First-principles data

sX-LDA run on SrPtP6 (No. 12) finished: calculated band gap = 0.39 eV